Calculated properties

When the reaction Al(C2H5)2* + F* + Zn(C2H5)2(g) → Al(C2H5)3* + ZnF(C2H5)(g) at a top Al atom (originally bonded to 5 F) on amorphous AlF3 (1.39 nm² cell) is calculated with rev-vdW-DF2//r2SCAN+rVV10 (remark: not checked against measurements; a state may be metastable; one site of one small amorphous model), the ligand uptake energy (negative = exothermic) is 1.80 eV.

We ran DFT-HSE06 on C on Si's site next to interstitial Cu in alpha-quartz SiO2 in P3221 (charge +2, spin 1/2, about C1 symmetry, nucleus: O with 2 Si at 1.62 to 1.64 Å, 2.49 Å from the atom with the most spin) and found that its local p-channel spin population (PAW-sphere projection) is 0.006 electrons.

We ran transition-state theory on r2SCAN+rVV10 on tricarbonyl(1,3-cyclohexadiene)ruthenium adsorbed on a full inhibitor layer of acetylacetone (enol) (bound by Hacac → C5H7O2* + ½ H2; 3.4 per nm²) on clean TiN(100) (in-plane cell area 1.78 nm²) (remark: not checked against measurements; its electronic state is in doubt; with estimated vibrations) and found that its 150 °C rate constant for desorption as the intact molecule, as log10(k/s⁻¹) is 12.8.

When the reaction CH3C(O)2CHC(CH3)O* → CH3C(O)2CHC(CH2)O* + H* on Mo(111) is calculated with optB88-vdW//rev-vdW-DF2 (remark: the same calculation in rev-vdW-DF2 missed its lab check), the activation energy from the adsorbed reactant is 0.24 eV.